Calculated properties

When Al-site Nb at the energy barrier top for 1/6[11-2] shear on (111) in cubic Al in Fm-3m, #225 is calculated with r2SCAN meta-GGA, the d_NN(Nb), site closest to fault plane is 2.75 Å, the nearest-neighbor distance of Nb far from the fault is 2.81 Å and the defect relaxation volume away from the fault, in the bulk-like region is 2.3 Å3.